Computed values

Compound	Case	Theory	Remark	Total energy relative to the perovskite end members (0.25 SrTiO3 + 0.75 CaTiO3) [meV per formula unit]
(110)-oriented SrTiO3/CaTiO3 perovskite superlattice	alternating 1 and 3 cation planes, zero stress	HSE06 on r2SCAN+rVV10 geometries	not checked against measurements	38.2